- lanthanum metaborate (LaB3O6) (C2/c), (10-1) surface plane: band alignment (HSE06, as a correction to r2SCAN) HSE06 conduction band offset relative to GaN 2.80 eV, HSE06 valence band offset (hole barrier) from GaN 1.34 eV, limiting energy barrier from GaN at the lowest-energy facet with the HSE06 hybrid functional 1.34 eV
- Ag8In7IrTe8Se8 (C2), (021) surface: r2SCAN+rVV10 γ_surf 0.44 J m-2
- NaIn2PSe2 (I-4m2): r2SCAN+rVV10 ΔHf -0.75 eV atom⁻¹
- MnCo5 (Cmmm): r2SCAN meta-GGA largest local moment 3.44 Bohr magnetons, μ_0M_s 2.15 T, abs(P(EF)) 55 %, min(E_non-FM) − EFM 107 meV per magnetic atom
- Sr8Ca18HgO27 (R-3m): r2SCAN meta-GGA compression modulus 109 GPa
- AgMg2AlTe4 (I-42m), Cl_i: r2SCAN+rVV10, against HSE06's band edges donor ionization energy 1.86 eV, energy of the defect's acceptor level (E_VBM = 0) 0.82 eV, deepest defect level measured from the nearest band edge 0.82 eV
- brunogeierite (iron orthogermanate), start: HSE06: spin-polarised G0W0 from HSE06 (with r2SCAN+U's spin-orbit coupling added) Eg (HSE06+G0W0+SOC) 2.55 eV, CBM spin splitting (G0W0+SOC, HSE06 starting point) 0.00 eV, energy of the lowest unoccupied d state above the CBM (G0W0 on HSE06, with SOC) 1.33 eV
- Pd2Bi (I4/mmm), V_Pd⁰: r2SCAN with the RPA's correction palladium vacancy energy E_vac with the random-phase approximation (RPA) correction 0.77 eV
- Li3CuMg8In4S16 (Cm), (20-1) surface: r2SCAN meta-GGA γ_surf 0.61 J m-2
- Pt5In (Cmmm): r2SCAN meta-GGA ΔHf -0.28 eV atom⁻¹
- lautite (CuAsS) (Pnma), (301) surface: DFT (PBEsol) γ_surf 0.46 J m-2
- Sc4GaS3 (I4/mmm): r2SCAN meta-GGA ΔHf -1.75 eV atom⁻¹
- Co2Ta9S6 (P-62m): DFT (PBEsol) crystallographic density Dx 10.88 g/cm^3, energy above the convex hull of competing phases 6 meV per atom, DOS at the Fermi level 0.57 per eV per atom
- B3 beryllium telluride, Bi_Te: r2SCAN, against HSE06's band edges energy of the defect's acceptor level (E_VBM = 0) 0.91 eV, deepest defect level measured from the nearest band edge 0.91 eV
- AuIn32As7P24 (Cmm2): r2SCAN+rVV10 crystallographic density Dx 5.11 g/cm^3, energy above the convex hull of competing phases 36 meV per atom, E_coh per atom 3.36 eV atom⁻¹
- Li23TlNb8O32 (Cm): HSE06 hybrid DFT net magnetic moment μ 0.00 μB per atom
- Rb2SnO2S (Cmcm), (110) surface, atoms: as cut, against: Si: HSE06, as a correction to r2SCAN+rVV10 HSE06 depth of the valence band maximum below the vacuum level 3.54 eV, HSE06 electron affinity 0.07 eV
- potassium metaantimonate (KSbO3) (Fd-3m): G0W0 with spin-orbit coupling calculated energy band gap 4.02 eV
- (10-12) Lu4AlN3 surface (P63/mmc): r2SCAN meta-GGA γ_surf 1.64 J m-2
- MgZr4N5 (I4/m), (310) surface: the study of adsorption in HSE06 (starting from r2SCAN's structures) E_ads(S) from HSE06 -1.52 eV
- scandium vanadate (ScVO4) (P-1): r2SCAN+U crystallographic density Dx 3.13 g/cm^3, energy above the convex hull of competing phases 21 meV per atom; vs experiment: ScVO4 (I41/amd): density 3600 kg/m³
- LuTiSb (I4/mmm): r2SCAN meta-GGA V/N 22.6 Å³/atom
- Sc2Co2Ni15 (R-3m): r2SCAN meta-GGA V/N 11.8 Å³/atom
- Gd2S3-type Y2O3 (Pnma), interstitial As: r2SCAN, against HSE06's band edges donor ionization energy 1.33 eV, energy of the defect's acceptor level (E_VBM = 0) 2.94 eV, deepest defect level measured from the nearest band edge 1.85 eV